Computed values

According to DFT-PBEsol, a Na substitutional on Sr (Na_Sr) in trigonal Sr₂OsO₆ (P3̄, No. 147) (1 in every 6 substituted) has an energy of substitution of 4.88 eV.
According to hybrid DFT (HSE06), Al substituting for Ge (3-fold site) in LaPtGe2 (P21/m) (1 in 16) has a DOS within ~0.4 eV of EF of 0.316 states/eV per atom.
According to DFT-PBEsol, tetragonal Ir₂CoNi (I4/mmm, No. 139) has a bulk modulus B0 of 307 GPa.
According to r2SCAN-L, a Hf substitutional on Pb (Hf_Pb) in rocksalt PbSe (Fm3̄m, No. 225) (x_Hf = 3.7%) has a total magnetic moment per cell of 0.000 μB and a largest atomic spin magnetic moment of 0.001 μB.
At the r2SCAN+D3(BJ) level, the (101̄1) trigonal Cu₂SnP₂ surface (P3̄m1, No. 164) (slab thickness = 5.9 Å) shows a work function φ of 4.77 eV.
At the MS-B86bl level, NbPtGe (Pnma) shows a DOS within ~0.4 eV of EF of 0.562 states/eV per atom.
According to DFT-PBEsol, an Er substitutional on Ti (Er_Ti) in B2 TiRu (1 in every 16 substituted) has a cell length a of 3.063 angstrom, an average bond length at the dopant site (8 nearest neighbors) of 2.727 angstrom and an atomic volume change ΔΩ/Ω0 of 1.601 %.
At the DFT (r2SCAN) level, a neutral Nb-on-W antisite in Nb4WC2N3 (P-6m2) (40-atom cell) shows an average outward relaxation of the first-neighbor shell around the defect of 0.033 angstrom and a largest displacement of a host atom of 0.033 angstrom.
According to DFT-PBEsol, the neutral Si vacancy (V_Si) (site 4 of 10) in monoclinic GeSi₁₃C₂ (Cm, No. 8) (32-atom simulation cell, with respect to the elemental phases) (remark: doubtful: a label or description may not fit the structure that was computed) has a formation enthalpy of 1.16 eV.
At the DFT (r2SCAN) level, tetragonal Ca₂Ir₄Ga₃Al (P4̄m2, No. 115) shows a cell length a of 4.219 angstrom and a cell parameter along the c axis of 10.18 angstrom.
At the WC level, Au substituting for Ag in Ag2CO3 (P21/m) (1 in 12) (remark: doubtful: it includes the strain energy of another functional's geometry) shows an energy of substitution of 0.70 eV.
At the DFT-PBEsol level, neutral Cu on the Pd site (Cu_Pd) in orthorhombic Pd₄Cu₅ (Immm, No. 71) (Cu-rich limit, 27-atom supercell) shows a formation enthalpy of -0.16 eV.
At the SCAN+rVV10 level, neutral Cd on the Te site (Cd_Te) (site 2 of 2) in rhombohedral Cd₇Se₅Te₂ (R3m, No. 160) (42-atom simulation cell, with respect to the elemental phases) (remark: doubtful: it includes the strain energy of another functional's geometry) shows a formation enthalpy of 2.65 eV.
According to HSEsol, tetragonal Cs₂CuAuCl₂Br₄ (I4/mmm, No. 139) has a calculated band gap Eg of 1.40 eV.
At the PBEsol+U level, an atomically thin sheet of tetragonal FeWO₄Cl (P4/nmm, No. 129) (2 ML) (remark: not the ground state) shows a net magnetic moment μ of 0.71 μ_B/atom.
According to hybrid DFT (HSE06), tetragonal CaNi₄Si₂ (P4₂/mnm, No. 136) has a DOS within ~0.4 eV of EF of 0.375 states/eV per atom.